compound & space group & case & theory & result \\
\hline
Ti$_{3}$Ru$_{4}$Zn & R$\bar{3}$m & (0001) slab, terminated by half a layer of Zn over Ru & r2SCAN & outer atoms move out from slab middle (Zn) -0.06 Å \\
BaRe$_{2}$O$_{8}$·H$_{2}$O & P$\bar{1}$ & (001) slab, terminated by half a layer of H over half a layer of O, half a layer of H and O, from the bulk band edges & r2SCAN & electron affinity 3.39 eV \\